{"formula": "CaGaGeH", "sg": "P3m1", "xc": "DFT (PBEsol)", "K_0 [GPa]": 56}
{"formula": "In₃As₂Sb", "sg": "I-4m2", "xc": "DFT (LDA)", "K_0 [GPa]": 56}
{"formula": "Cr", "sg": "Im-3m", "expt.": "bulk modulus 160 GPa (bcc)", "xc": "DFT (PBEsol)", "K_0 [GPa]": 285}
{"formula": "Pb₃Se₂Te", "sg": "P-3m1", "xc": "PET-OMAD-S (machine-learned potential)", "K_0 [GPa]": 45}
{"formula": "WC-type vanadium(III) nitride", "sg": "P-6m2", "expt.": "VN (B1, Fm-3m): bulk modulus 268 GPa (film on MgO substrate, may not reflect bulk value)", "xc": "DFT (PBE)", "K_0 [GPa]": 333}
{"formula": "Al₂PtIr", "sg": "P4/mmm", "xc": "DFT (PBEsol)", "K_0 [GPa]": 222}
{"formula": "hcp osmium", "case": "pressure: 1.5 GPa", "expt.": "Os (hcp, P63/mmc) at ambient pressure: bulk modulus 418 GPa", "xc": "DFT (PBEsol)", "K_0 [GPa]": 442}
{"formula": "zinc-blende cadmium(II) telluride", "sg": "F-43m", "expt.": "bulk modulus 42.4 GPa (zincblende)", "xc": "DFT (PBEsol)", "K_0 [GPa]": 42}
{"formula": "AlRu₃", "sg": "Immm", "xc": "DFT (PBEsol)", "K_0 [GPa]": 272}
{"formula": "antifluorite dimagnesium stannide", "case": "pressure: 1.5 GPa", "expt.": "Mg2Sn (Fm-3m) at ambient pressure: bulk modulus 41.3 GPa (Voigt average from measured stiffnesses)", "xc": "PET-OMAD-S (machine-learned potential)", "K_0 [GPa]": 46}
{"formula": "antifluorite dilithium telluride", "xc": "DFT (LDA)", "K_0 [GPa]": 30}
{"formula": "LiBGeS₄", "sg": "I-4", "xc": "PET-OMat-S+D3(BJ) (machine-learned potential)", "K_0 [GPa]": 46}